compound	space group	case	theory	remark	result
orthorhombic InCrO3	Pna21	spins alternating (010) planes	PBE+U	-	total magnetic moment per atom 0.00 μB per atom
MgZnO2	P-4m2	at 8 GPa	SevenNet-0+D3(BJ) (machine-learned potential)	-	cell volume per atom 11.4 Å3/atom
trigonal CdMg3S3Te	P3m1	+2% biaxial strain in the (0001) plane	DFT-r2SCAN	-	average electron effective mass 0.25 m_e
monoclinic TiNbO4	P21	-	DFT-PBE	-	total magnetic moment per atom 0.17 μB per atom
Cu3Au-type ScPt3	-	-	rSCAN	-	density of states within about 0.2 eV of the Fermi energy 0.665 states/eV per atom; average electron speed at the Fermi level 4.018 10⁵ m/s
trigonal Re2SeTe3	P3m1	-	DFT (LDA)	-	density of states within about 0.2 eV of the Fermi energy 1.039 states/eV per atom; largest local spin magnetic moment μ_spin 0.001 μB
monoclinic Pd3Ni3GeSi2	Pm	-3% uniaxial strain along [100]	DFT-PBEsol	-	density of states within about 0.2 eV of the Fermi energy 0.250 states/eV per atom; energy difference ΔE with respect to the unstrained lattice 4.652 meV/atom; σ_uniaxial (tensile > 0) -3.974 GPa
YAgSTe	Pmm2	+2% biaxial strain in the (001) plane, other dimensions held	DFT (LDA)	doubtful: the gap is so narrow that the bands may be crossed or inverted	computed lowest direct band-gap energy E_dir 0.516 eV
orthorhombic Al3PAs2	Imm2	on the lattice of Ga3PAs2	DFT-PBE	-	directionally averaged hole effective mass (harmonic mean) 0.265 m_e
tetragonal Pr2CuO4	I4/mmm	-2% uniaxial strain along [100]	DFT-PBEsol	doubtful: the reference from which the result counts may be unsound	energy difference ΔE with respect to the unstrained lattice 1.447 meV/atom
Sc4S3Se3	-	freestanding sheet	DFT-PBE	-	EA 4.94 eV
rutile-type CaBr2	P42/mnm	+2% uniaxial strain along [110]	GW (G0W0 from PBE)	-	computed E_gap 6.76 eV